r2SCAN meta-GGA run on orthorhombic ZrFe4Si2 in Pnnm, orthorhombic finished: volume = 13 Å^3/atom
r2SCAN meta-GGA run on rhombohedral YAl(BO3)2 in R-3, rhombohedral finished: volume = 10 Å^3/atom